Simulation summary

PBEsol gives Ba2YAsO6 [Fm-3m, cubic] a formation energy from the elements of -2.70 eV/atom.

r²SCAN+rVV10 gives HgBi2P2 [C2/m] a formation energy from the elements of 0.13 eV/atom.

rev-vdW-DF2 gives PbSnS2 [Pmc21] a formation energy from the elements of -0.55 eV/atom.

r2SCAN gives LaCu2 [P6/mmm, hexagonal] a formation energy from the elements of -0.20 eV/atom.